Computed values

LDA gives CdCuO8W2 (space group P2) an average distance from the Cu site to its 6 nearest neighbors of 2.076 angstrom.